methylated a-SiO2 slab modeling SiOCH, bearing 2.8 Si-CH3 groups and 1.4 OH groups per nm², reaction O-H* + RuCp2 → O-Ru(C5H5)* + CpH (RuCp2 = bis(cyclopentadienyl)ruthenium) at a full inhibitor layer of acetic acid (bound by AcOH + OH* → C2H3O2* + H2O; 0.7 per nm²), 1.45 nm² cell, gas at 10 Pa by transition-state theory on r2SCAN+rVV10 (remark: not checked against measurements; one patch of a glass that a learned potential made; the slab may have a lower form; with estimated vibrations) => activation energy of the reaction from the adsorbed state, from the local Arrhenius slope at 250 °C 2.39 eV, log₁₀ of the Arrhenius prefactor for the surface reaction starting from the adsorbed state, in s⁻¹, at 250 °C 12.0, log10 of the forward rate constant from the adsorbed state (s⁻¹) at 250 °C -11.0, log10 of the backward rate constant (s⁻¹) at 250 °C 6.8, E_a,des of the gaseous product at 250 °C (Arrhenius) 1.38 eV, log10 of the prefactor of desorption of the gaseous product in s⁻¹ at 250 °C 18.6